Calculated properties

CuLuSi [P6_3/mmc, no. 194] by DFT-PBEsol → density of states within about 0.2 eV of the Fermi level 0.378 states/eV per atom
CrPO5 [P4/n, no. 85], nanosheet, 1 monolayer by r2SCAN+rVV10 (remark: doubtful) → calculated band gap 2.0 eV
CuRu3Ta2Ti2(11-20) slab [R3m, no. 160], 6.6-Å-thick slab by DFT-PBEsol → work function 4.5 eV
Hf4SSe6Te [Cm, no. 8], neutral Te antisite on the Se site (Te_Se) (site 4 of 6), 36-atom supercell, referenced to the pure elements by rev-vdW-DF2 (remark: doubtful: it includes the strain energy of another functional's geometry) → formation energy 0.8 eV